Simulation summary

Sn2CuTe2F2 in P-4m2 | PBEsol | ρ_calc 6.674 g/cc | mean nearest-neighbor separation 2.516 Å | length of lattice vector a 4.004 Å | cell parameter along the c axis 9.222 Å | mean bond length between the Cu site and its 4 nearest neighbours 2.536 Å
MgLi2SiS4 in Aem2, #39 | PBEsol | ρ_calc 2.003 g/cc | mean nearest-neighbor separation 2.198 Å | length of lattice vector a 7.990 Å | lattice constant b 7.405 Å | cell parameter along the c axis 10.90 Å
IrNi2Sn in P4/mmm, #123 | PBEsol | ρ_calc 13.17 g/cc | mean nearest-neighbor separation 2.665 Å | length of lattice vector a 3.805 Å | cell parameter along the c axis 3.731 Å | mean bond length between the Ir site and its 12 nearest neighbours 2.673 Å
NiCl3 (nickel trichloride) in R-3c, #167 | PBEsol | ρ_calc 3.707 g/cc | mean nearest-neighbor separation 2.268 Å | length of lattice vector a 5.754 Å | cell parameter along the c axis 15.47 Å | mean bond length between the Cl site and its 2 nearest neighbours 2.268 Å
MgGaF5 in P-1, #2 | PBEsol | ρ_calc 3.587 g/cc
LaLuO3 (lanthanum lutetium oxide) in R-3c, #167 | r2SCAN | ρ_calc 8.113 g/cc | mean nearest-neighbor separation 2.226 Å | length of lattice vector a 5.971 Å | cell parameter along the c axis 14.39 Å | mean bond length between the La site and its 3 nearest neighbours 2.323 Å
Ru6CoRh in Pm-3, #200 | r2SCAN | ρ_calc 11.67 g/cc | mean nearest-neighbor separation 2.437 Å | length of lattice vector a 4.781 Å | mean bond length between the Rh site and its 12 nearest neighbours 2.680 Å
MgCdHg2Se4 in Amm2 | HSE06 | ρ_calc 6.200 g/cc | mean nearest-neighbor separation 2.625 Å
YLu2Au3 in P4/mmm, #123 | r2SCAN | ρ_calc 12.92 g/cc | mean nearest-neighbor separation 3.042 Å | length of lattice vector a 3.540 Å | cell parameter along the c axis 10.56 Å | mean bond length between the Lu site and its 14 nearest neighbours 3.246 Å
VSiP in P4/nmm, #129 | r2SCAN | ρ_calc 4.608 g/cc | mean nearest-neighbor separation 2.442 Å | length of lattice vector a 3.303 Å | cell parameter along the c axis 7.268 Å | mean bond length between the V site and its 9 nearest neighbours 2.521 Å
Cs2Ca2AsSb in P4mm, #99 | PBEsol | ρ_calc 3.866 g/cc | mean nearest-neighbor separation 3.272 Å | length of lattice vector a 5.252 Å | cell parameter along the c axis 8.450 Å | mean bond length between the Ca site and its 4 nearest neighbours 3.051 Å
Cs2UO4 (cesium uranate) in Cmmm, #65 | r2SCAN | ρ_calc 4.993 g/cc | mean nearest-neighbor separation 2.320 Å | length of lattice vector a 9.192 Å | lattice constant b 11.45 Å | cell parameter along the c axis 3.588 Å | mean bond length between the Cs site and its 6 nearest neighbours 3.054 Å [measured: Cs2UO4 (tetragonal, I4/mmm): density 6.6 g/cm³ (298 K)]
FeNi5Au2N2 in I4/mmm, #139 | r2SCAN | ρ_calc 11.47 g/cc | mean nearest-neighbor separation 2.063 Å | length of lattice vector a 5.395 Å | cell parameter along the c axis 7.672 Å | mean bond length between the Ni site and its 2 nearest neighbours 1.903 Å
SbGa2NAs2 in Imm2, #44 | r2SCAN | ρ_calc 5.651 g/cc | mean nearest-neighbor separation 2.284 Å | length of lattice vector a 3.697 Å | lattice constant b 4.118 Å | cell parameter along the c axis 16.41 Å | mean bond length between the Sb site and its 2 nearest neighbours 2.251 Å
KHgN3O6 in R3, #146 | PBEsol | ρ_calc 3.889 g/cc | mean nearest-neighbor separation 1.514 Å | length of lattice vector a 7.701 Å | mean bond length between the Hg site and its 9 nearest neighbours 2.558 Å
zinc-blende magnesium telluride, -0.5% isotropic strain within the (110) plane | PBEsol | ρ_calc 3.796 g/cc | mean nearest-neighbor separation 2.782 Å | minimum first-shell distance around Te 2.782 Å | distance from tellurium to the furthest atom in its first coordination sphere 2.786 Å | out-of-plane strain normal to (110) 0.498 % [measured: unstrained MgTe (wurtzite, P63mc): density 3.86 g/cm³ (calculated density)]
Nb3Si4C7 in R3m, #160 | r2SCAN | ρ_calc 4.704 g/cc | mean nearest-neighbor separation 1.950 Å | length of lattice vector a 3.185 Å | cell parameter along the c axis 57.29 Å | mean bond length between the Nb site and its 4 nearest neighbours 2.075 Å
TiOsFeAl in F-43m, #216, +2.4% isotropic strain within the (001) plane | PBEsol | ρ_calc 9.916 g/cc | mean nearest-neighbor separation 2.595 Å | minimum first-shell distance around Os 2.595 Å | distance from osmium to the furthest atom in its first coordination sphere 2.595 Å | out-of-plane strain normal to (001) -2.125 %
Cr2Co8In5Ga in I4/mmm | r2SCAN | ρ_calc 9.243 g/cc | mean nearest-neighbor separation 2.570 Å | length of lattice vector a 4.231 Å | cell parameter along the c axis 24.48 Å | mean bond length between the Cr site and its 8 nearest neighbours 2.485 Å
ordered ZnS0.25Se0.75 in Pmc2_1, #26 | HSE06 | ρ_calc 4.936 g/cc | mean nearest-neighbor separation 2.409 Å | length of lattice vector a 7.955 Å | lattice constant b 6.883 Å | cell parameter along the c axis 6.520 Å
Y2ZnPtO6 in C2/m, #12 | HSE06 | ρ_calc 7.476 g/cc | mean nearest-neighbor separation 2.047 Å | length of lattice vector a 9.727 Å | lattice constant b 5.405 Å | cell parameter along the c axis 5.415 Å | conventional unit cell angle β 123.5 deg
HfVPt2Se8 in P2/m, spins alternating (100) planes | r²SCAN+D3(BJ) | ρ_calc 7.835 g/cc | mean nearest-neighbor separation 2.538 Å
Sr3FeBi2O9 in P-3m1, #164 | r2SCAN | ρ_calc 6.869 g/cc | mean nearest-neighbor separation 2.207 Å | length of lattice vector a 5.841 Å | cell parameter along the c axis 7.205 Å | mean bond length between the Fe site and its 6 nearest neighbours 1.982 Å
TiWCSi in R3m, #160 | r2SCAN | ρ_calc 8.638 g/cc | mean nearest-neighbor separation 2.244 Å | length of lattice vector a 3.074 Å | cell parameter along the c axis 19.16 Å | mean bond length between the Ti site and its 3 nearest neighbours 2.099 Å